We ran DFT-PBEsol on TiBa2S2Te2 (I4/mmm) (using the Ba2ZrS2Te2 cell parameters) and found that its N(E) within ~0.2 eV of E_F is 0.271 states/eV per atom.

We ran AM05 on HfTi2C3 (P-3m1) (at 10 GPa) and found that its N(E) within ~0.4 eV of E_F is 0.129 states/eV per atom.

When NiAsS (Pmn2_1) is calculated with BEEF-vdW, the ΔH_f is -0.31 eV atom⁻¹.

We ran HSE06+D3(BJ) on TaHfMoS6 (P3m1) and found that its calculated electronic band gap is 0.00 eV.